Compound & System & Method & Remark & Formation energy at the electrode's Fermi level (against N2 molecules and O2 molecules) [eV] \\
\hline
N on O's site in a stack of monoclinic HfO2(010) between TiN(001) electrodes with 7.5 more O per nm² & 1.5 Å from the electrode's outer plane at interface 1, at a site bonded to 1 Hf + 1 Ti, 9.4×10¹³ per cm² & LAK & one site in one model; includes a wider rearrangement of the stack; not checked against measurements & 3.60 \\